NbVO$_{4}$ [I$\bar{4}$m2, #119] (under biaxial strain of +1% in the (001) plane) was studied in DFT (PBEsol), where its out-of-plane strain ε$_{⊥}$ for the (001) orientation equals -2.013 %.